Calculated properties

At the hybrid DFT (HSE06) level, In2GaAlN2P2 (space group Amm2) shows an energy of mixing from Ga3AlN2P2 and In3AlN2P2 in the Amm2 structure of -0.705 meV/atom.